DFT results

Formula	Symmetry	expt.	Theory	Shear modulus [GPa]	Young's modulus [GPa]	Poisson's ratio	Density ρ [g/cm^3]	Inverse volume compressibility [GPa]	Universal anisotropy factor A_U
CrOSe	C2/m, No. 12	-	DFT (r2SCAN)	46.9	123	0.31	5.23	106	1.8
C6H4O2N2	P-1	-	r2SCAN+rVV10	6.3	16.2	0.29	1.62	11.4	6.6
HgCdOSe	Pca2_1, No. 29	-	DFT (r2SCAN)	14.1	39.2	0.39	7.89	59.5	0.59
Nb2AuSn	I4/mmm	-	DFT (r2SCAN)	59.4	160	0.34	11.4	172	4.4
NbBe12	I4/mmm, No. 139	shear modulus 85.8 GPa (D2b, highly anisotropic compound), Young's modulus 220 GPa (D2b, highly anisotropic compound), Poisson's ratio 0.291 (D2b, highly anisotropic compound), density 2.91 g/cm³ (polycrystal, pressed sample, 100% dense), bulk modulus 177 GPa (D2b)	DFT (r2SCAN)	149	328	0.10	2.97	137	0.22
Zr2GaC	P6_3/mmc, No. 194	-	DFT (r2SCAN)	94.7	231	0.22	6.45	136	0.05
BaCaPd2As2	P-3m1	-	DFT (r2SCAN)	29.4	77.4	0.32	6.31	65.9	0.53
Sc3As2Se	Immm, No. 71	-	DFT (r2SCAN)	62.5	152	0.22	4.92	90.5	0.38
Ca2MnRh4Ge3	P-4m2	-	DFT (r2SCAN)	42.7	115	0.35	7.14	124	0.19
Mn11Pd21	P4/mmm	-	DFT (r2SCAN)	59.7	158	0.33	9.92	152	1.3
NiIrF6	R-3, No. 148	-	r2SCAN+U	30.2	74.0	0.22	6.25	41.6	2.8
GeP2 (germanium diphosphide)	Pbam, No. 55	-	r2SCAN+rVV10	20.6	49.5	0.20	3.50	20.6	3.9